Q: What does DFT-r2SCAN give for a (111) slab of Hf2Co6B (roughly 9 angstroms thick, using the ordered phase's crystallographic axes)?
A: The average DOS within approximately ±0.2 eV of the Fermi level is 0.587 states/eV per atom, the DOS spin polarization near EF is -59.29 % and the largest single-site spin moment (m_max) is 1.284 Bohr magnetons.

Q: What does HSEsol give for the (010) face of Y3Sc2InN6 (Cmmm) (14.2 Å thick layer)?
A: The computed direct band gap is 1.293 eV.